* 4H-silicon carbide [P6<sub>3</sub>mc, hexagonal], complex of magnesium replacing silicon and magnesium replacing silicon, 4H polytype, charge -1, spin 3/2, on the hexagonal site of Si and the quasi-cubic site of Si, about C1 symmetry, nucleus: Si with 4 C at 1.81 to 1.89 Å, 3.89 Å from the atom with the most spin: DD-PBE0 on HSE06 geometries (remark: the isotropic part lacks core polarization) isotropic hyperfine constant a(²⁹Si) 10.0 MHz, silicon-29 dipolar hyperfine coupling constant (A∥ − A<sub>iso</sub>)/2 -0.47 MHz
* diamond cubic Si [Fd-3m], In on Si's site next to interstitial Ni, charge 0, spin 1/2, about Cs symmetry, nucleus: Si with 1 Ni at 2.27 Å and 4 Si at 2.34 to 2.45 Å, 2.27 Å from the atom with the most spin: HSE06 (remark: the isotropic part lacks core polarization) isotropic hyperfine constant a(²⁹Si) -9.78 MHz, silicon-29 dipolar hyperfine coupling constant (A∥ − A<sub>iso</sub>)/2 -9.91 MHz